atomic H adsorbed on bare C54-TiSi2(001), coverage 0.64 per nm²; rev-vdW-DF2 (remark: the thin slab distorts; the surface is metastable, as it has a lower form); shortest interfacial H-Ti bond, adsorbate H to substrate Ti: 1.99 Å